{"compound": "InGaZnO4 (amorphous, low density, 5.53 g/cm³)", "system": "O atom (neighbours Ga at 1.82 Å (which has 4 O), In at 2.16 Å (6 O), In at 2.28 Å (4 O); 2.71 Å from the defect) at interstitial H (charge -1; as H on metal; nearest metals In at 1.7 Å, Ga at 2.9 Å, In at 2.9 Å, Ga at 3.4 Å and Ga at 3.5 Å)", "method": "HSE06 on r2SCAN geometries", "remark": "such values missed their lab check; a learned potential made the glass; usually not the lowest form at this charge; includes a lasting rearrangement of the glass", "oxygen-17 quadrupolar coupling C_Q [MHz]": 5.83, "ηQ": 0.56}